Computed values

compound; system; method; remark; Gibbs free energy at 25 °C of the upper point relative to the lower point (points taken from the ωB97M-V barrier) [kJ/mol]
splitting of the silicon model compound Si(SiH3)2(OH)-SiH3 at the Si-Si bond by the F⁻ anion in water; 2 added explicit waters, c(etchant) = 1 mol/L, along the associative path; B3LYP-D4/C-PCM; this method missed its lab check; 72.4
Si-Sn bond-breaking step in wet etching of SiGeSn (modeled by the Si(OH)3-SnH3 cluster) by liquid water; model with 3 extra explicit waters, reacting associatively in pure water; B3LYP-D4/C-PCM; this method missed its lab check; 67.7
aqueous cleavage of the Ge-Si bond of Ge(OSiH3)3-SiH3 (a cluster model of SiGe under its native oxide) by HF; 3 extra explicit H2O, [etchant] = 1 M, direct route, no adduct; B3LYP-D4/C-PCM; "this method missed its lab check; ωB97M-V's barriers for Ge and SiGe are far above those from measured etch rates"; 207.5
acid hydrolysis of the Si–O bond in Si(OH)3-OSn(OH)3 (tin silicate cluster model) with H3O⁺ in aqueous solution; 3 added explicit waters, c(etchant) = 1 mol/L, along the associative path; B3LYP-D4/C-PCM; "this method missed its lab check; the metal has fewer neighbors than in many solids, so may react far more easily than its film; the metal may hold too few waters; forms with a further bridge, which can be much lower, were left out"; 80.3
aqueous oxidation of the Si-Si bond of SiF-Si under the dimer of a nine-atom cage cut from Si(100) and capped with H (a cluster model of silicon) by H2O2; 3 additional explicit water molecules, 1 M etchant, stepwise oxidation; B3LYP-D4/C-PCM; this method missed its lab check; 77.4
aqueous oxidation of the Ge-Ge bond of GeH2(GeH3)-GeH3 (a cluster model of germanium) by H2O2 with H3O⁺; 3 additional explicit water molecules, 1 M preassociated etchant, single-step oxidation; B3LYP-D4/C-PCM; "this method missed its lab check; ωB97M-V's barriers for Ge and SiGe are far above those from measured etch rates"; 122.7
breaking of the Si-N bond by OH⁻(aq) in SiN_x modeled as the cluster Si(NH2)3-NHSi(NH2)3; 3 added explicit waters, c(etchant) = 1 mol/L, along the associative path; B3LYP-D4/C-PCM; "this method missed its lab check; ωB97M-V's Si-N barriers are far below those from measured etch rates"; 79.6
the aqueous cleavage of the Si-Ge bond of SiH2(GeH3)-GeH3 (a cluster model of SiGe) by water (helped by ethylenediamine); 3 further explicit waters, etchant at 1 mol/L, associative path; B3LYP-D4/C-PCM; "this method missed its lab check; ωB97M-V's barriers for Ge and SiGe are far above those from measured etch rates"; 74.4
the aqueous cleavage of the B-N bond of B(OH)2-NHSiH3 (a cluster model of SiBN) by HF with H3O⁺; 3 further explicit waters, etchant at 1 mol/L, its parts already together, associative path; B3LYP-D4/C-PCM; this method missed its lab check; 35.1
the aqueous cleavage of the Si-Si bond of SiF3-SiH3 (a cluster model of silicon) by HF2⁻; 3 further explicit waters, etchant at 1 mol/L, associative path; B3LYP-D4/C-PCM; this method missed its lab check; 78.5
aqueous-phase scission of the silicon–oxygen bond in Si(OH)F2-OSiH3 (a molecular model for SiO2) by the HF2⁻ ion; 3 added explicit waters, c(etchant) = 1 mol/L, along the associative path; B3LYP-D4/C-PCM; this method missed its lab check; 38.3
the aqueous cleavage of the Si-H bond of SiH(SiH3)2-H (a cluster model of silicon) by HF with HCl; 3 further explicit waters, etchant at 1 mol/L, its parts already together, direct path with no adduct; B3LYP-D4/C-PCM; this method missed its lab check; 108.9
reaction of water with Ge(GeH3)(OH)2-H (a cluster model for germanium) that breaks the Ge-H bond in aqueous solution; model with 3 extra explicit waters, reacting associatively in pure water; B3LYP-D4/C-PCM; "this method missed its lab check; ωB97M-V's barriers for Ge and SiGe are far above those from measured etch rates"; 146.0
aqueous cleavage of the Si-N bond of Si(NHSiH3)3-NH2 (a cluster model of silicon nitride) by HO2⁻ (keeping its O-O bond); 3 added explicit waters, c(etchant) = 1 mol/L, along the associative path; B3LYP-D4/C-PCM; "this method missed its lab check; ωB97M-V's Si-N barriers are far below those from measured etch rates"; 60.6
Ge–Si bond oxidation by peracetic acid in water (GeH(SiH3)2–SiH3 cluster model of SiGe); one-step oxidation pathway at c_etchant = 1 M, model with 3 additional explicit H₂O; B3LYP-D4/C-PCM; "this method missed its lab check; ωB97M-V's barriers for Ge and SiGe are far above those from measured etch rates"; 103.6
HF-assisted hydrolysis of the Si-Br bond of SiH2(SiH3)-Br (cluster model of halogen-etched Si) in water; 3 added explicit waters, c(etchant) = 1 mol/L, along the associative path; B3LYP-D4/C-PCM; "this method missed its lab check; rough, as its top isn't a saddle"; 34.9
the aqueous oxidation of the Si-H bond of SiH-H on an edge of a ten-atom cage cut from silicon and capped with H, as on a (100) face (a cluster model of silicon) by peracetic acid; 3 further explicit waters, etchant at 1 mol/L, multistep oxidation; B3LYP-D4/C-PCM; this method missed its lab check; 125.8
aqueous cleavage of the Si-H bond of SiH(SiH3)2-H (a cluster model of silicon) by acid hydrolysis with H3O⁺; 3 extra explicit H2O, [etchant] = 1 M, direct route, no adduct; B3LYP-D4/C-PCM; "this method missed its lab check; probably too high, as the hydronium must stay beside the bond"; 146.2